Simulation summary

* NbTi4N5 in No. 166, uniaxial strain ε = -1.5% along [0001]: DFT (LDA) density of states within about 0.2 eV of the Fermi level 0.378 states/eV per atom, energy relative to the unstrained cell 2.890 meV/atom, uniaxial stress, positive in tension -6.091 GPa
* MnVN in No. 119: DFT-PBEsol density of states within about 0.2 eV of the Fermi level 0.694 states/eV per atom, spin polarisation near the Fermi level 8.45 %, largest spin moment on one atom 1.888 μB
* YSc2N3 in No. 164: PW91 density of states within about 0.2 eV of the Fermi level 0.021 states/eV per atom
* ordered Sr0.5Ca0.5CuO2 in No. 139, (001)-plane biaxial strain: +0.5%: DFT-PBE density of states within about 0.2 eV of the Fermi level 0.193 states/eV per atom, energy relative to the unstrained cell 0.456 meV/atom
* B1 LaP, (001)-plane biaxial strain: +3%: DFT (r2SCAN) (remark: doubtful) density of states within about 0.2 eV of the Fermi level 0.053 states/eV per atom
* Rh3NdC in No. 221: revPBE (remark: doubtful) density of states within about 0.2 eV of the Fermi level 0.175 states/eV per atom
* BaCaCu2O4 in Amm2, on the lattice of BaSrCu2O4: DFT-PBEsol density of states within about 0.2 eV of the Fermi level 0.190 states/eV per atom
* Au2In3Sb in R3m, -2.25% biaxial strain in the (0001) plane: PBE+D3(BJ) density of states within about 0.2 eV of the Fermi level 0.374 states/eV per atom